DFT results

- triclinic Gd2BiAuO6 in P-1, No. 2, gold-197 Mössbauer spectra: DFT (r2SCAN) nuclear quadrupole splitting of Au 1.43 mm/s, electric field gradient V_zz at Au 12.6 ×10²¹ V/m², asymmetry parameter of the electric field gradient at Au 0.65